DFT results

Compound & Case & Method & Remark & Result \\
\hline
bare Mo(110) & Cl atom (bonded to 3 Mo of the surface; one of 2 alike) of reacted TaCl5 (split into Cl3Ta (on Mo) and 2 × Cl (on Mo)), coverage 0.89 per nm² & PBEsol ΔSCF on r2SCAN+rVV10 geometries & not checked against measurements; other products may be lower & core-level Cl 2p3/2 binding-energy shift (relative to Cl bonded to Ta in gaseous TaCl5, the mean over its unlike such atoms, after adding the adsorbate-free surface's work function) -1.72 eV \\
HfO$_2$($\bar{1}$11) (monoclinic, clean surface) & Cl atom (bonded to Hf of the surface) of reacted HCl (split into Cl (on Hf) and H (on O)), at a coverage of 0.76/nm² & HSE06 ΔSCF on r2SCAN+rVV10 geometries & not checked against measurements; other products may be lower & core-level Cl 2p3/2 binding-energy shift (relative to Cl bonded to H in gaseous HCl) -3.99 eV \\